Formula & Case & Theory & Magnetic moment [μ_B/atom] \\
\hline
Ti2GaN & (11-20) film, about 9 Å thick (on the ordered crystal's own axes), with Zr for the outermost Ti & DFT-HSE06 & 0.06 \\